First-principles data

[DFT (PBEsol)] molybdenum adatom on palladium (100) (remark: functionals disagree on its spin): d_TS(ad–Pd), shortest, lowest-barrier hop = 2.26 angstrom, height above the topmost atom of the clean surface at the saddle point of the lowest-barrier hop = 1.47 angstrom, q_Bader(TS), lowest-barrier hop = 0.76 e, unsigned Hirshfeld spin moment of the adatom in the transition state for the easiest hop = 1.85 μ_B
[r²SCAN+rVV10] single Ru atom adsorbed on a pseudomorphic Pd bilayer on W(110) (remark: the adatom is metastable, as it's lower once it enters or rearranges the surface; the added element's arrangement is assumed): distance to the closest Pd atom at the energetically most favorable site = 2.45 angstrom, h_ad at the global-minimum site (zero at the clean surface's outermost atom) = 1.48 angstrom, Bader charge at the lowest-energy site = 0.42 e, absolute Hirshfeld spin moment of the adatom at its most stable site = 2.94 μ_B
[r²SCAN+rVV10] lone cobalt adatom on a pseudomorphic Pd monolayer film on Ru(0001) (remark: the added element's arrangement is assumed): d_TS(ad–Pd), shortest, lowest-barrier hop = 2.39 angstrom, height above the topmost atom of the clean surface at the saddle point of the lowest-barrier hop = 1.90 angstrom, q_Bader(TS), lowest-barrier hop = 0.44 e, unsigned Hirshfeld spin moment of the adatom in the transition state for the easiest hop = 2.50 μ_B
[r²SCAN+rVV10] single Cu adatom on Pd-substituted Ta(110) (Pd in 1/4 of the top layer) (remark: the added element's arrangement is assumed): distance to the closest Pd atom at the energetically most favorable site = 2.52 angstrom, h_ad at the global-minimum site (zero at the clean surface's outermost atom) = 1.70 angstrom, Bader charge at the lowest-energy site = -0.35 e, absolute Hirshfeld spin moment of the adatom at its most stable site = 0.00 μ_B
[r²SCAN+rVV10] a single Co adatom on one layer of pseudomorphic Pd on Mo(110) (remark: the added element's arrangement is assumed): distance to the closest Pd atom at the energetically most favorable site = 2.47 angstrom, h_ad at the global-minimum site (zero at the clean surface's outermost atom) = 1.72 angstrom, Bader charge at the lowest-energy site = 0.28 e, absolute Hirshfeld spin moment of the adatom at its most stable site = 2.29 μ_B